Q: What does HSE06+SOC give for p-type carriers in AuAsO3 (space group C2/m, #12)?
A: The thermoelectric power at 900 K and a carrier density of 1e+18 cm⁻³ is -84 uV/K, the thermoelectric power at 900 K and a carrier density of 1e+19 cm⁻³ is 42 uV/K, the thermoelectric power at 900 K and a carrier density of 1e+20 cm⁻³ is 224 uV/K and the thermoelectric power at 900 K and a carrier density of 1e+21 cm⁻³ is 85 uV/K.

Q: What does HSE06+SOC give for p-type carriers in Sr5P3F (space group P63/mcm, #193)?
A: The thermoelectric power at 900 K and a carrier density of 1e+18 cm⁻³ is 476 uV/K, the thermoelectric power at 900 K and a carrier density of 1e+19 cm⁻³ is 282 uV/K and the thermoelectric power at 900 K and a carrier density of 1e+20 cm⁻³ is 118 uV/K.

Task: estimate the r2SCAN+SOC result for electron carriers in TiAl2O5 (space group Cmc21, #36).
Answer: thermoelectric power at 900 K and a carrier density of 1e+18 cm⁻³ -826 uV/K, thermoelectric power at 900 K and a carrier density of 1e+19 cm⁻³ -628 uV/K, thermoelectric power at 900 K and a carrier density of 1e+20 cm⁻³ -429 uV/K and thermoelectric power at 900 K and a carrier density of 1e+21 cm⁻³ -230 uV/K

Q: What does r2SCAN+SOC give for p-type carriers in scheelite-type ThGeO4?
A: The thermoelectric power at 900 K and a carrier density of 1e+18 cm⁻³ is 877 uV/K, the thermoelectric power at 900 K and a carrier density of 1e+19 cm⁻³ is 679 uV/K, the thermoelectric power at 900 K and a carrier density of 1e+20 cm⁻³ is 481 uV/K and the thermoelectric power at 900 K and a carrier density of 1e+21 cm⁻³ is 283 uV/K.

Q: What does HSE06+SOC give for electron carriers in scheelite-type ReNaO4?
A: The thermoelectric power at 900 K and a carrier density of 1e+18 cm⁻³ is -767 uV/K, the thermoelectric power at 900 K and a carrier density of 1e+19 cm⁻³ is -568 uV/K, the thermoelectric power at 900 K and a carrier density of 1e+20 cm⁻³ is -370 uV/K and the thermoelectric power at 900 K and a carrier density of 1e+21 cm⁻³ is -179 uV/K.

Task: estimate the r2SCAN+SOC result for electron carriers in ordered W0.75Mo0.25S2 (space group P-6m2, #187) (remark: The undoped crystal's own electrons and holes change the coefficient by 10 μV/K or more up to 10¹⁸ per cm³ at 900 K, and the second set's often at heavier doping and lower temperature too. Those values hang on the gap, and on giving electrons and holes the same relaxation time. r2SCAN usually makes a gap too narrow).
Answer: thermoelectric power at 900 K and a carrier density of 1e+18 cm⁻³ -547 uV/K, thermoelectric power at 900 K and a carrier density of 1e+19 cm⁻³ -504 uV/K, thermoelectric power at 900 K and a carrier density of 1e+20 cm⁻³ -314 uV/K and thermoelectric power at 900 K and a carrier density of 1e+21 cm⁻³ -147 uV/K

Task: estimate the r2SCAN+SOC result for p-type carriers in ScBiS3 (space group R3c, #161) (remark: The undoped crystal's own electrons and holes change the coefficient by 10 μV/K or more up to 10¹⁸ per cm³ at 900 K, and the second set's often at heavier doping and lower temperature too. Those values hang on the gap, and on giving electrons and holes the same relaxation time. r2SCAN usually makes a gap too narrow. HSE06 gives these bands a gap of 1.61 eV).
Answer: thermoelectric power at 900 K and a carrier density of 1e+18 cm⁻³ 696 uV/K, thermoelectric power at 900 K and a carrier density of 1e+19 cm⁻³ 526 uV/K, thermoelectric power at 900 K and a carrier density of 1e+20 cm⁻³ 329 uV/K and thermoelectric power at 900 K and a carrier density of 1e+21 cm⁻³ 142 uV/K

Task: estimate the r2SCAN+SOC result for p-type carriers in cubic double perovskite WZnSr2O6.
Answer: thermoelectric power at 900 K and a carrier density of 1e+18 cm⁻³ 812 uV/K, thermoelectric power at 900 K and a carrier density of 1e+19 cm⁻³ 613 uV/K, thermoelectric power at 900 K and a carrier density of 1e+20 cm⁻³ 415 uV/K and thermoelectric power at 900 K and a carrier density of 1e+21 cm⁻³ 219 uV/K

Task: estimate the r2SCAN+SOC result for electron carriers in LiHSO4 (space group P21/c, #14).
Answer: thermoelectric power at 900 K and a carrier density of 1e+18 cm⁻³ -573 uV/K, thermoelectric power at 900 K and a carrier density of 1e+19 cm⁻³ -375 uV/K and thermoelectric power at 900 K and a carrier density of 1e+20 cm⁻³ -188 uV/K

Q: What does HSE06+SOC give for electrons in In2SeS (space group P3m1)?
A: The thermoelectric power at 900 K and a carrier density of 1e+18 cm⁻³ is -491 uV/K, the thermoelectric power at 900 K and a carrier density of 1e+19 cm⁻³ is -305 uV/K and the thermoelectric power at 900 K and a carrier density of 1e+20 cm⁻³ is -175 uV/K.

Q: What does HSE06+SOC give for electron carriers in VCuK2S4 (space group Fddd, #70)?
A: The thermoelectric power at 900 K and a carrier density of 1e+18 cm⁻³ is -783 uV/K, the thermoelectric power at 900 K and a carrier density of 1e+19 cm⁻³ is -584 uV/K, the thermoelectric power at 900 K and a carrier density of 1e+20 cm⁻³ is -386 uV/K and the thermoelectric power at 900 K and a carrier density of 1e+21 cm⁻³ is -190 uV/K.

Q: What does HSE06+SOC give for electrons in Sr2Mg2As3 (space group C2/m)?
A: The thermoelectric power at 900 K and a carrier density of 1e+18 cm⁻³ is -520 uV/K, the thermoelectric power at 900 K and a carrier density of 1e+19 cm⁻³ is -413 uV/K, the thermoelectric power at 900 K and a carrier density of 1e+20 cm⁻³ is -218 uV/K and the thermoelectric power at 900 K and a carrier density of 1e+21 cm⁻³ is -47 uV/K.